Sr2IrSn6 in Amm2 | r²SCAN | bandwidth of hyperbolic dispersion: 0.00 eV | mean imaginary part of the interband dielectric function from 800 to 2500 nm: 30